Simulation summary

isolated Mg atom on Cl–Si(111) with one Cl bonded to every outermost Si atom | r2SCAN+rVV10 (remark: this method missed its lab check on barriers; the adatom is metastable, as it's lower once it enters or rearranges the surface) | lowest hopping diffusion barrier 0.321 eV
Mo (Im-3m), interstitial H paired with Cl substituting for Mo, supercell: 108 sites, separation: 2.89 Å, shared host neighbors: none, Mo neighbors of H: 4 | r²SCAN | shortest H-Mo interatomic distance 1.80 Å
N2H4(ads) → 2 NH2(ads) on Ru(0001) with 11.8 preadsorbed F atoms per nm², supercell area of 1.02 nm² | optB88-vdW//rev-vdW-DF2 (remark: the same calculation in rev-vdW-DF2 missed its lab check on clean surfaces' barriers) | reaction barrier measured from the adsorbed reactant 1.56 eV | activation barrier for the back reaction starting from separately adsorbed products 1.17 eV | ΔΔE_TS (covered − clean, each vs. gas phase) -0.05 eV
hexagonal La2O3 (P-3m1), Ti on La's site, charge 0, spin 1/2, about Cs symmetry, nucleus: O with 1 Ti at 2.03 Å and 3 La at 2.45 to 2.51 Å, 2.03 Å from the atom with the most spin | PBEsol on HSE06 geometries | ¹⁷O isotropic hyperfine coupling constant 3.10 MHz | axial component of the ¹⁷O hyperfine tensor, (A∥ − A_iso)/2 -3.89 MHz | ¹⁷O C_Q -0.92 MHz | net unpaired spin inside the atomic Voronoi polyhedron 0.035 electrons
anatase TiO2:Er,Ta (1 Er and 1 Ta at Ti sites, 16-formula-unit cell), space group P1, lowest-energy configuration sampled, fully relaxed at zero pressure, a ≤ b in the parent anatase frame, single domain, strain held fixed, 0 K | r2SCAN+rVV10 with PBEsol's Born charges and ε∞ (remark: this method missed its lab check; the cell is polar, so this may be a frozen ferroelectric's response) | orientationally averaged static dielectric constant 48.3 | static k-value in the a direction 55.0 | static κ along the b axis 62.9 | static ε_r along c 27.1
HfSiO4 (I41/amd), F on O's site next to Si on Hf's site, charge 0, spin 1/2, about C1 symmetry, nucleus: O with 2 Si at 1.66 to 1.70 Å and 1 Hf at 2.30 Å, 1.7 Å from the atom with the most spin | HSE | ¹⁷O isotropic hyperfine coupling constant -55.8 MHz | axial component of the ¹⁷O hyperfine tensor, (A∥ − A_iso)/2 -7.30 MHz | ¹⁷O C_Q -4.99 MHz | EFG asymmetry parameter η 0.65 | net unpaired spin inside the atomic Voronoi polyhedron 0.043 electrons | PAW-sphere s spin population of the atom 0.006 electrons
amorphous mixed oxide of indium, gallium and zinc in the atomic proportions 3:2:1, O atom (bonded to 1 In, 2 Ga and 1 Zn; 2.88 Å from the defect) at an O vacancy with two H 2.1 and 4.1 Å away (charge +2; as one H on metal and a hydroxyl; the missing O was bonded to 1 In and 2 Ga; the metals nearest to the vacant site are Ga at 2.4 Å, In at 2.5 Å, Ga at 2.6 Å, In at 3.2 Å and In at 3.3 Å) | r²SCAN (remark: such values missed their lab check; a learned potential made the glass; the sign means little, as η is near 1) | ¹⁷O quadrupole coupling C_Q (eQV_zz/h) -2.25 MHz | EFG asymmetry parameter η 0.91
monoclinic HfO2, tungsten on the hafnium site complexed with interstitial oxygen, charge -1, spin 1/2, about C1 symmetry, nucleus: Hf with 7 O at 2.03 to 2.32 Å, 3.4 Å from the atom with the most spin, mean of 2 alike | HSE | net unpaired spin inside the atomic Voronoi polyhedron 0.002 electrons | atomic d spin population ρ_d (PAW sphere) 0.001 electrons